DFT (LDA) gives the (1 1 0) surface of WAu intermetallic [Pm-3m] (thickness t = 18.1 Å) a N(E) within ~0.2 eV of EF of 1.075 states/eV per atom.
HSE12 gives the (001) surface of BaPdGa [P213] (10.2 Å film) a N(E) within ~0.2 eV of EF of 0.378 states/eV per atom.
DFT (PBEsol) predicts that Ni₂AuSn₄ intermetallic [R-3m] has a N(E) within ~0.2 eV of EF of 0.378 states/eV per atom.
DFT (PBEsol) gives the (11-20) surface of TaNb2WC4 [R3m] (4.7 Å film) a N(E) within ~0.2 eV of EF of 0.576 states/eV per atom.
hybrid DFT (HSE06) gives the (1 1 0) surface of V₅Cr₃ intermetallic [P4/mmm] (thickness t = 10.2 Å) a N(E) within ~0.2 eV of EF of 0.638 states/eV per atom.
vdW-DF3-opt1 gives a film, in (010) orientation, of Ru₃Ga₂Al intermetallic (roughly 13 Å in thickness, corresponding to a {110} face of the cubic parent) a N(E) within ~0.2 eV of EF of 1.019 states/eV per atom.
DFT (r2SCAN) predicts that the (0001) surface of Mg₄Zn₃ intermetallic [P6₃/m] (thickness t = 9.2 Å) has a N(E) within ~0.2 eV of EF of 0.332 states/eV per atom.
DFT (PBEsol) gives the (10-10) surface of Y₃ZnGa₂ intermetallic [P-3m1] (thickness t = 4.3 Å) (remark: doubtful) a N(E) within ~0.2 eV of EF of 0.819 states/eV per atom.